Ni2InGeO6 (P1) | r2SCAN+U | electrons per atom (filled shells, Ni 3d): 8.1 | band centre from the valence band top (filled shells, Ni 3d): -3.11 eV | electrons per atom (filled shells, In 5s): 0.5 | band centre from the valence band top (filled shells, In 5s): -5.64 eV | electrons per atom (filled shells, In 5p): 0.7 | band centre from the valence band top (filled shells, In 5p): -4.33 eV
Y3Ni2PdIn3 (P-62m) | r²SCAN | electrons per atom (filled shells, In 5s): 1.1 | band centre from the Fermi level (filled shells, In 5s): -5.88 eV | electrons per atom (filled shells, In 5p): 2.3 | band centre from the Fermi level (filled shells, In 5p): -2.30 eV